Formula, Space group, System, Theory, Remark, Surface energy [J/m²]
chalcostibite CuSbS2(102) surface, -, -, GGA-PBE, -, 0.26
LaPt(20-21) surface, P-6m2, -, r2SCAN+rVV10, -, 0.82
Be4P6N12S, I-43m, (110) surface, r²SCAN, may be polar, 2.04
marcasite-type RuSb2, Pnnm, (110) surface, r2SCAN+rVV10, -, 1.52